The reaction Hf(MeCp)2Me(OMe) → Hf(MeCp)2(OMe)* + Me* (Hf(MeCp)2Me(OMe) = methoxo(methyl)bis(methylcyclopentadienyl)hafnium) at a full inhibitor layer of 3-hexyne (bound by hexyne → C6H9* + ½ H2; 3.2 per nm²) on bare Ru(0001) surface (1.57 nm² surface unit cell) was studied in rev-vdW-DF2//r2SCAN+rVV10 (remark: not checked against measurements; a product has no bond to the surface, and might desorb), where its final-state energy with products adsorbed, relative to reactants at infinite separation equals 0.47 eV.

the reaction cyclo[CH(O)CHCHCHCHCH]* → C6H6* + O* on Mo(111) was studied in r2SCAN+rVV10//rev-vdW-DF2 (remark: not checked against measurements), where its energy change of the surface reaction, each species adsorbed on its own equals -1.15 eV.

the reaction SiI(CH3)2* → Si(CH3)2* + I* on Cu(111) was studied in optB88-vdW//rev-vdW-DF2 (remark: not checked against measurements; an adsorbate has partly split), where its energy change of the surface reaction, each species adsorbed on its own equals -0.08 eV.

The reaction O-[C4H12NSi]* + MoOCl4 → O-MoCl4(O[C4H12NSi])* at a full inhibitor layer of bis(dimethylamino)dimethylsilane (bound by SiMe2(NMe2)2 + H* → SiC4H12N* + C2H7N; 2.1 per nm²), less one molecule per cell, on amorphous SiO$_2$ with 4.1 OH per 100 Å² of surface (1.45 nm² surface unit cell) was studied in HSE06-D3(BJ)//r2SCAN+rVV10 (remark: not checked against measurements; one patch of a glass that a learned potential made; the reference layer relaxed to a lower form; the slab has a lower form), where its final-state energy with products adsorbed, relative to reactants at infinite separation equals 0.26 eV.

Within optB88-vdW//r2SCAN+rVV10, the reaction [C4H9S]* + MoO2Cl2 → Cl* + [C4H9S]MoO2Cl at a full inhibitor layer of butanethiol (bound by BuSH + OH* → C4H9S* + H2O; 3.3 per nm²) on amorphous HfO$_2$ with 6.7 OH per 100 Å² of surface (1.19 nm² surface unit cell) (remark: not checked against measurements; one patch of a glass that a learned potential made; the separated products may be too high) is found to have a reaction energy between isolated reactants and isolated products of -0.16 eV.

The reaction N-H* + IiPr → N* and (IiPr·H)* (IiPr = 1,3-diisopropylimidazol-2-ylidene) on amorphous Si$_3$N$_4$ with surface densities of 4.3 NH$_2$ and 4.3 NH per nm² (2.33 nm² surface unit cell) was studied in HSE06-D3(BJ)//r2SCAN+rVV10 (remark: not checked against measurements; its edge-sharing tetrahedra may be unusually reactive; one patch of a glass that a learned potential made; the slab has a lower form), where its final-state energy with products adsorbed, relative to reactants at infinite separation equals -0.86 eV.

Within rev-vdW-DF2, the reaction MoH2(Cp)* → MoH2* + (Cp)* on Si-terminated Mo3Si(110) (remark: this method puts whole depositions too far uphill) is found to have an energy change of the surface reaction, each species adsorbed on its own of 1.74 eV.

the reaction Hacac* → acac* + H* on Rh(111) (Hacac: acetylacetone (enol), acac: acetylacetonate) was studied in r2SCAN+rVV10//rev-vdW-DF2 (remark: not checked against measurements; the slab's lower magnetic state isn't used), where its energy change of the surface reaction, each species adsorbed on its own equals -0.18 eV.

the elementary step Si$_2$Cl$_6$* → SiCl$_2$SiCl$_3$* + Cl* on the Si termination of tetragonal MoSi$_2$(112) at 9.7 nm⁻² O precoverage (1.24 nm² surface supercell) was studied in rev-vdW-DF2 (remark: not checked against measurements; the surface itself rearranges; the layer rearranges into a lower form than its reference; the layer has a lower arrangement that the search missed; the search may have missed a lower arrangement of the layer; may include a further rebuilding of the surface), where its energy change of the surface reaction, each species adsorbed on its own equals -1.17 eV.

the loss of one O atom from adsorbed CO$_2$ to the Al/Ni-terminated NiAl(110) surface, leaving CO* and O* was studied in optB88-vdW//rev-vdW-DF2 (remark: not checked against measurements), where its energy change of the surface reaction, each species adsorbed on its own equals -0.69 eV.

The reaction C2H3O2* → CH3* + CO2 at a full inhibitor layer of acetic acid (bound by AcOH → C2H3O2* + ½ H2; 5.6 per nm²) on pristine (100) surface of TiN (1.78 nm² surface unit cell) was studied in rev-vdW-DF2//r2SCAN+rVV10 (remark: r2SCAN+rVV10 missed its lab check on layers' densities and losses), where its energy of reaction to the adsorbed products equals 2.21 eV, its E$_{rxn}$, separated final state equals 2.67 eV and its energy required to desorb the gaseous product equals 0.46 eV.

the elementary step CH$_3$N(CH)CH$_2$* + * → CH$_3$N(C)CH$_2$* + H* on Ir(111) was studied in rev-vdW-DF2 (remark: not checked against measurements), where its energy change of the surface reaction, each species adsorbed on its own equals 0.06 eV.

the RuF5 + AlH2 → RuF4 + AlH2F reaction with all species adsorbed on Al-terminated RuAl(100) was studied in rev-vdW-DF2 (remark: this method puts whole depositions too far uphill), where its energy change of the surface reaction, each species adsorbed on its own equals -2.12 eV.

The reaction GeCl2(g) → GeCl2* (addition to dangling bonds; the Ge atom bridges the two sites) at the two atoms of one dimer (bare Si and bare Si) on 2×1-reconstructed clean Si(001) (surface cell area 2.36 nm²) was studied in RPBE//r2SCAN+rVV10 (remark: not checked against measurements; other bonds change too), where its reaction energy ΔE, separated reactants → product equals -1.44 eV.